Pt2PdNiGe4 (space group Pm) / WC / average volume per atom 16 A^3/atom
Cd2InAlO5 (space group P6_3/mmc) / r²SCAN / average volume per atom 13 A^3/atom
CuPt-ordered Ga2AsSb, uniaxial strain ∥ [0001]: -1.5% / PET-MAD-S 1.6 (machine-learned potential) / average volume per atom 26 A^3/atom
VWO5 (space group Pmn2_1), P = 6 GPa / MACE-MPA-0 (machine-learned potential) / average volume per atom 13 A^3/atom